| Crystal | Space group | Functional | ε′(633 nm) | Dielectric loss factor ε″ at 633 nm wavelength |
|---|---|---|---|---|
| Cu9Si2Y | I41/amd | DFT (r2SCAN) | -6.4 | 16 |